First-principles data

compound  case  theory  remark  electronic DOS in a window of about ±0.4 eV centered on the Fermi energy [states/eV per atom]
yuanjiangite (AuSn)  neutral V_Au, 32-atom simulation cell  TPSS  doubtful  0.332